Calculations on Fe on the Al site (Fe$_\text{Al}$) in YAG (YAG) (24d site, 4-fold O coordination, mean distance 1.77 Å) with DD-RSH-CAM yield a minimum Fe–O interatomic distance in charge state +3 of 1.84 angstrom, a distance of the Fe atom from the lattice site, charge +3 of 0.23 angstrom, a minimum Fe–O interatomic distance in charge state +1 of 1.82 angstrom, a distance of the Fe atom from the lattice site, charge +1 of 0.18 angstrom, a minimum Fe–O interatomic distance in charge state 0 of 1.86 angstrom and a distance of the Fe atom from the lattice site, charge 0 of 0.00 angstrom.